Calculated properties

Within r2SCAN, V<sub>Si</sub>[0] in ZrCuSi (zirconium copper silicide) (Pnma, no. 62) (Si-rich) is found to have a formation energy before relaxation of 3.56 eV and a net magnetic moment change Δμ of 0.0 Bohr magnetons.

A random alloy of ZrTe0.75S2.25 (P21/m) was studied in HSE06, where its calculated energy gap including spin-orbit interaction equals 1.13 eV and its calculated E<sub>g</sub>^dir equals 1.28 eV.

a (1 1 0)-oriented antifluorite Be<sub>2</sub>C surface (top layer Be<sub>2</sub>C, then Be<sub>2</sub>C) was studied in r2SCAN, where its surface energy γ equals 2.33 J m⁻².

a (0 1 0)-oriented intermetallic Tm<sub>3</sub>Os surface (Pnma, no. 62) (top layer Tm, then TmOs) was studied in r2SCAN, where its mean of the two principal surface stresses (tension positive) equals 1.5 N/m.

A (1 1 1)-oriented surface of Ca<sub>2</sub>BiO<sub>4</sub> (calcium bismuth oxide) (Fd-3m, no. 227) (top layer 2.5 O (out of 4 O), then 3 Ca, from the bulk band edges) was studied in HSE06, where its EA equals 5.49 eV.

As on S's site in 3R β-CuSCN (R3m) (in equilibrium with the phases into which the crystal would decompose) was studied in r2SCAN with HSE06 band edges, where its defect formation energy at mid-gap equals 0.87 eV.

Within r2SCAN with HSE06 band edges, V<sub>Al</sub> in AgCuAl<sub>2</sub>S<sub>4</sub> (silver copper aluminum sulfide) (I-42m, no. 121) is found to have a no. of unpaired electrons for defect charge 0 of 3, a no. of unpaired electrons for defect charge -1 of 0.00, a no. of unpaired electrons for defect charge -2 of 1 and a no. of unpaired electrons for defect charge -3 of 0.00.

A (1 1 0)-oriented surface of La<sub>3</sub>BiO<sub>7</sub> (lanthanum bismuth oxide) (Cmcm, no. 63) (top layer a half-occupied layer of O, then 3 O, from the bulk band edges) was studied in HSE06, where its ionization potential (IP) equals 6.43 eV.

Within r2SCAN, the (112) surface of LaGa2Al2 (I4/mmm) (ending in Ga over LaAl2) is found to have an outward displacement of the outermost Ga atoms relative to the slab centre of 0.08 Å.

O<sub>i</sub> in monoclinic HfMo<sub>2</sub>O<sub>8</sub> (C2/c, no. 15) was studied in HSE06, where its E(2+/0) - E<sub>VBM</sub> equals 1.82 eV, its E<sub>CBM</sub> - E(2+/0) equals 2.56 eV, its E(0/2-) - E<sub>VBM</sub> equals 3.32 eV and its E<sub>CBM</sub> - E(0/2-) equals 1.05 eV.

Within r2SCAN+rVV10 with HSE06 band edges, Sn<sub>Ge</sub> in SnGeS<sub>3</sub> (P2<sub>1</sub>/c, no. 14) (in the growth limit that most favours this defect) (remark: further charges may be stable) is found to have a defect formation energy at the valence band maximum (q = +1) of 0.36 eV and a defect formation energy at the valence band maximum (q = 0) of 0.39 eV.

a (0 0 1)-oriented Ca<sub>2</sub>Fe<sub>2</sub>Ge<sub>2</sub>C surface (C2/m, no. 12) (top layer CaGe, then Fe) was studied in r2SCAN, where its on-site magnetic moment μ of the outermost Fe atoms equals 1.73 Bohr magnetons.

A hole trapped by its own lattice distortion in BaZn(BO<sub>3</sub>)F (P-6, no. 174) was studied in r2SCAN, where its self-trapping energy equals 0.73 eV, its level position above the VBM equals 1.69 eV, its structural distortion energy ΔE<sub>dist</sub> equals 0.96 eV and its hopping barrier equals 0.29 eV.

A (2 0 1)-oriented surface of V<sub>4</sub>C<sub>3</sub> (vanadium carbide) (Cmmm, no. 65) (top layer V<sub>4</sub>C<sub>3</sub>, then V<sub>4</sub>C<sub>3</sub>) was studied in r2SCAN, where its vacuum work function equals 4.25 eV.

Cu<sub>i</sub> in Cu<sub>3</sub>AsS<sub>4</sub> (Pmn2<sub>1</sub>, no. 31) was studied in r2SCAN with HSE06 band edges, where its ZPL energy for hole capture by the 0 charge state equals 0.67 eV, its lattice reorganization energy λ (h⁺ capture, initial q = 0) equals 0.19 eV, its mean phonon energy E<sub>ph</sub> for capture of a hole by the 0 charge state equals 23 meV, its Huang–Rhys factor (lower bound) for hole capture in the 0 charge state equals 8.3, its classical hole capture barrier (q = 0) equals 0.31 eV and its vertical emission energy for radiative hole capture by the 0 state equals 0.48 eV.

A randomly mixed alloy of Nb<sub>0.75</sub>Ta<sub>0.25</sub>B<sub>2</sub> (P6/mmm, no. 191) was studied in r2SCAN, where its formation enthalpy equals -0.74 eV atom⁻¹.

Within r2SCAN with HSE06 band edges, orthorhombic Lu<sub>2</sub>Mo<sub>3</sub>O<sub>12</sub> is found to have a p-type doping limit above the VBM of 1.71 eV.

Within r2SCAN, the (210) surface of Mg2Ir5SiB2 (P4/mbm) (ending in MgIr2 (out of Mg2Ir3Si) over Mg) is found to have a vacuum work function of 4.65 eV.

β2-Na2ThF6(10-10) surface (terminated by F over Na, from the bulk band edges) was studied in r2SCAN, where its EA equals 0.98 eV.

Within r2SCAN, a (0 1 1)-oriented surface of YCr<sub>6</sub>Ge<sub>6</sub> (yttrium chromium germanide) (Amm2, no. 38) (top layer 2 Ge, then Y and, on the other side, top layer 2 Ge, then 2 Cr) is found to have a γ<sub>avg</sub> of 1.26 J m⁻² and an average of the principal surface stresses (mean of both faces, tension positive) of 0.2 N/m.

O vacancy in Sr2AlNbO6 (Fm-3m) was studied in r2SCAN with HSE06 band edges, where its E(2+/+) - E<sub>VBM</sub> equals 3.22 eV, its E<sub>CBM</sub> - E(2+/+) equals 1.30 eV, its E(+/0) - E<sub>VBM</sub> equals 3.93 eV, its E<sub>CBM</sub> - E(+/0) equals 0.59 eV, its E(0/-) - E<sub>VBM</sub> equals 4.17 eV and its E<sub>CBM</sub> - E(0/-) equals 0.34 eV.

Within r2SCAN, a small electron polaron in Ag<sub>2</sub>GaAlS<sub>4</sub> (silver gallium aluminum sulfide) (I-4, no. 82) (remark: no self-trapped carrier was found) is found to have a self-trapping energy of 0.00 eV.

V<sub>S</sub> in AgInSeS (Cc, no. 9) was studied in DD-RSH-CAM, where its E(2+/0) - E<sub>VBM</sub> equals 0.66 eV and its E<sub>CBM</sub> - E(2+/0) equals 0.97 eV.

Fe<sub>2</sub>SeS (P4mm, no. 99) was studied in r2SCAN+rVV10, where its distance of closest approach between atoms of different layers equals 3.71 Å.

Within r2SCAN, a (1 0 0)-oriented zircon-type YCrO<sub>4</sub> surface (top layer O, then YCrO<sub>2</sub>) is found to have an outward displacement of the outermost O atoms relative to the slab centre of -0.04 Å.

Within r2SCAN, a (0001)-oriented surface of Ti<sub>3</sub>AlC<sub>2</sub> (titanium aluminum carbide) (P6<sub>3</sub>/mmc, no. 194) (top layer Ti, then C and, on the other side, top layer Al, then Ti) is found to have a γ<sub>avg</sub> of 2.12 J m⁻² and an average of the principal surface stresses (mean of both faces, tension positive) of 1.3 N/m.

Within r2SCAN with HSE06 band edges, Zn<sub>Mg</sub> in Mg<sub>6</sub>CdZnO<sub>8</sub> (magnesium cadmium zinc oxide) (P4/mmm, no. 123) (Wyckoff position 1b at (0, 0, 0.5), most favourable chemical potential limit for the defect) is found to have a defect formation energy at the valence band maximum (q = 0) of 0.21 eV.

Within r2SCAN+rVV10 with HSE06 band edges, Ge<sub>Hg</sub> in Hg<sub>2</sub>GeSiAs<sub>4</sub> (I-4, no. 82) (2a site (0, 0, 0), most favorable growth conditions for the defect) (remark: further charges may be stable) is found to have a defect formation energy at mid-gap of 0.40 eV.

A (1 0 0)-oriented surface of NaMgAs (sodium magnesium arsenide) (P4/nmm, no. 129) (top layer NaMgAs, then NaMgAs, from the bulk band edges) was studied in r2SCAN, where its EA equals 2.79 eV.

A (11-21)-oriented surface of CaBi<sub>2</sub>O<sub>6</sub> (calcium bismuth oxide) (P-31m, no. 162) (top layer a half-occupied layer of Bi, then O) was studied in r2SCAN, where its outward displacement of the outermost Bi atoms relative to the slab centre equals -0.52 Å.

Cr<sub>Bi</sub> in BiI<sub>3</sub> (bismuth iodide) (P-31m, no. 162) was studied in DD-RSH-CAM, where its E(0/-) - E<sub>VBM</sub> equals 1.42 eV, its E<sub>CBM</sub> - E(0/-) equals 1.86 eV, its E(-/2-) - E<sub>VBM</sub> equals 2.87 eV and its E<sub>CBM</sub> - E(-/2-) equals 0.41 eV.

A (1 0 0)-oriented surface of Sc<sub>3</sub>Hf<sub>2</sub>Si<sub>4</sub> (scandium hafnium silicide) (P4<sub>1</sub>2<sub>1</sub>2, no. 92) (top layer 2 Si, then Sc) was studied in r2SCAN, where its outward displacement of the outermost Si atoms relative to the slab centre equals -0.09 Å.